First-principles data

crystal; theory; work of separation [J/m²]; shortest distance across [Å]; interface dipole [eV]
C-type Lu2O3(110)/rhombohedral Ga7Te10(01-12) interface; r2SCAN+rVV10; 0.940; 1.87; -1.84
tetragonal LaCuOS(001)/monoclinic Gd3BiO3(100) interface, fit 2; r2SCAN+rVV10; 1.31; 1.97; -0.193